Simulation summary

Co<sub>5</sub>Pt<sub>6</sub>Ni (Immm, No. 71)
functional: MACE-MPA-0 (machine-learned potential)
remark: without LO-TO splitting
highest zone-center phonon frequency: 223 cm⁻¹

Zr<sub>4</sub>TiZn (P4/mmm, No. 123)
functional: DFT (PBEsol)
remark: without LO-TO splitting
highest zone-center phonon frequency: 226 cm⁻¹

Zr<sub>4</sub>Zn<sub>3</sub>Al (P4/mmm, No. 123)
functional: DFT (PBEsol)
remark: without LO-TO splitting
highest zone-center phonon frequency: 296 cm⁻¹

Mn<sub>3</sub>Fe<sub>4</sub> (I4mm, No. 107)
functional: MEAM (force field)
remark: without LO-TO splitting
highest zone-center phonon frequency: 223 cm⁻¹

LaAg<sub>2</sub>Al<sub>2</sub> (P4/nmm, No. 129)
functional: DFT (PBEsol)
remark: without LO-TO splitting
highest zone-center phonon frequency: 287 cm⁻¹

HfZrTi<sub>2</sub>As<sub>2</sub> (I4mm, No. 107)
functional: DFT (PBEsol)
remark: without LO-TO splitting
highest zone-center phonon frequency: 359 cm⁻¹

NbVB (I4/mmm, No. 139)
functional: rVV10+SOC
remark: without LO-TO splitting
highest zone-center phonon frequency: 536 cm⁻¹

MgRuAs (P-62m, No. 189)
functional: PET-MAD-S 1.6 (machine-learned potential)
remark: without LO-TO splitting
highest zone-center phonon frequency: 299 cm⁻¹

Rh<sub>3</sub>BSn (P4/mbm, No. 127)
functional: SevenNet-0 (machine-learned potential)
remark: without LO-TO splitting
highest zone-center phonon frequency: 473 cm⁻¹

SrCoSeO<sub>6</sub> (P312, No. 149)
functional: MACE-MPA-0 (machine-learned potential)
remark: without LO-TO splitting
highest zone-center phonon frequency: 607 cm⁻¹

Mg<sub>2</sub>Y (I4<sub>1</sub>/amd, No. 141)
functional: SevenNet-0 (machine-learned potential)
remark: without LO-TO splitting
highest zone-center phonon frequency: 176 cm⁻¹

ThNAt (P4/nmm)
functional: rVV10
remark: without LO-TO splitting
highest zone-center phonon frequency: 529 cm⁻¹

ZrRh<sub>2</sub> (Pnma, No. 62)
functional: DFT (PBEsol)
remark: without LO-TO splitting
highest zone-center phonon frequency: 229 cm⁻¹

NiIn2 (Fddd)
functional: PET-OMat-S (machine-learned potential)
remark: without LO-TO splitting
highest zone-center phonon frequency: 200 cm⁻¹

Y2Pt2In3 (C2/m)
functional: PET-OMAD-S (machine-learned potential)
remark: without LO-TO splitting
highest zone-center phonon frequency: 171 cm⁻¹

Y2InP (R-3m)
functional: DFT (PBEsol)
remark: without LO-TO splitting
highest zone-center phonon frequency: 294 cm⁻¹

AgCd<sub>2</sub>GaO<sub>4</sub> (I-42m, No. 121)
functional: DFT (PBEsol)
remark: without LO-TO splitting
highest zone-center phonon frequency: 621 cm⁻¹

La6GaSb2 (P-62m)
functional: DFT (PBEsol)
remark: without LO-TO splitting
highest zone-center phonon frequency: 190 cm⁻¹

Sc<sub>5</sub>SnTe<sub>5</sub> (C2/m, No. 12)
functional: SevenNet-l3i5 (machine-learned potential)
remark: without LO-TO splitting
highest zone-center phonon frequency: 218 cm⁻¹

La<sub>2</sub>NiGa<sub>6</sub> (Fm-3m, No. 225)
functional: DFT (PBEsol)
remark: without LO-TO splitting
highest zone-center phonon frequency: 200 cm⁻¹

Cr<sub>2</sub>Al<sub>3</sub> (P4<sub>1</sub>32, No. 213)
functional: SevenNet-0 (machine-learned potential)
remark: without LO-TO splitting
highest zone-center phonon frequency: 298 cm⁻¹

YPt<sub>2</sub>Ge (Pnma, No. 62)
functional: DFT (PBEsol)
remark: without LO-TO splitting
highest zone-center phonon frequency: 250 cm⁻¹

Ca<sub>3</sub>Mg<sub>2</sub>Ag (P4/mmm, No. 123)
functional: PET-OMat-S (machine-learned potential)
remark: without LO-TO splitting
highest zone-center phonon frequency: 196 cm⁻¹

Hf<sub>6</sub>InN (R-3, No. 148)
functional: PET-OMat-S (machine-learned potential)
remark: without LO-TO splitting
highest zone-center phonon frequency: 514 cm⁻¹

Ti<sub>4</sub>Al<sub>3</sub> (P6<sub>3</sub>/m, No. 176)
functional: DFT (PBEsol)
remark: without LO-TO splitting
highest zone-center phonon frequency: 353 cm⁻¹

ordered PbS<sub>0.25</sub>Se<sub>0.75</sub> (P2<sub>1</sub>/m, No. 11)
functional: DFT (PBEsol)
remark: without LO-TO splitting
highest zone-center phonon frequency: 181 cm⁻¹

BaPtTe (P63/mmc)
functional: SevenNet-l3i5 (machine-learned potential)
remark: without LO-TO splitting
highest zone-center phonon frequency: 123 cm⁻¹

Mg4IrPtSi2 (P-6m2)
functional: DFT (PBEsol)
remark: without LO-TO splitting
highest zone-center phonon frequency: 362 cm⁻¹

CaPdGa<sub>2</sub>Ge (I4mm, No. 107)
functional: MACE-MPA-0 (machine-learned potential)
remark: without LO-TO splitting
highest zone-center phonon frequency: 195 cm⁻¹

Ti<sub>6</sub>In<sub>2</sub>N (P-3m1, No. 164)
functional: PET-OMat-S (machine-learned potential)
remark: without LO-TO splitting
highest zone-center phonon frequency: 547 cm⁻¹

RhPdZnGa (F-43m, No. 216)
functional: PET-MAD-S 1.6 (machine-learned potential)
remark: without LO-TO splitting
highest zone-center phonon frequency: 203 cm⁻¹

Hf<sub>2</sub>TiO<sub>6</sub> (P4<sub>2</sub>/mnm, No. 136)
functional: MACE-MPA-0 (machine-learned potential)
remark: without LO-TO splitting
highest zone-center phonon frequency: 757 cm⁻¹